| compound | space group | case | functional | result | experimental value |
|---|---|---|---|---|---|
| MoO₂ | Fd3̄m, no. 227 | - | r²SCAN+rVV10 | density of electronic states g(E) within roughly 0.4 eV on either side of the Fermi level 0.655 states/eV per atom | - |
| ordered Ga₀.₅Al₀.₅Bi | P3m1, no. 156 | Si incorporated on the Ga sublattice (Si_Ga), doped with 25% silicon and biaxially strained by +2% in the (0001) plane | r2SCAN meta-GGA | density of electronic states g(E) within roughly 0.4 eV on either side of the Fermi level 0.186 states/eV per atom | - |
| FeNi | C2, no. 5 | - | optB86b-vdW | density of electronic states g(E) within roughly 0.4 eV on either side of the Fermi level 1.052 states/eV per atom; degree of spin polarisation around E_F -40.85 %; largest local magnetic moment (spin contribution) 2.542 μ_B | Fe0.5Ni0.5 (alloy, Fm-3m): ordered moment 2.54 μB (single crystal, for Fe, 300 K, disordered, neutron scattering) |
| Al₃C₃In | P6̄m2, no. 187 | Pb incorporated on the In sublattice (Pb_In), on 1 of 4 sublattice sites | DFT (PBE) | density of electronic states g(E) within roughly 0.4 eV on either side of the Fermi level 0.271 states/eV per atom | - |